Calculated properties

- Rh (Fm-3m), cleavage through a sheet of interstitial H in the (111) plane, 5.33 H per nm² or 1 per 3 primitive cells of the plane, neutral cell, cut between atomic planes 2.19 Å apart: PBEsol on rescaled r²SCAN geometries (remark: may be of another magnetic state) change in relaxed work of separation per H atom (bulk-to-surface segregation energy, negative if embrittling) -0.79 eV, change in relaxed work of separation ΔW_sep/W_sep,0 relative to the pure crystal -13.9 %
- gallium nitride (GaN) (P6_3mc, No. 186), cleavage through a sheet of interstitial H in the (10-10) plane, wurtzite structure, 3.02 H per nm² or 1 per 2 primitive cells of the plane, neutral cell, cut between atomic planes 1.84 Å apart, with Ga and N outermost on both sides: r2SCAN meta-GGA (remark: not checked against measurements) change in relaxed work of separation per H atom (bulk-to-surface segregation energy, negative if embrittling) -3.51 eV, change in relaxed work of separation ΔW_sep/W_sep,0 relative to the pure crystal -45.8 %, relaxed cleavage energy (sum over both faces) 2.01 J/m^2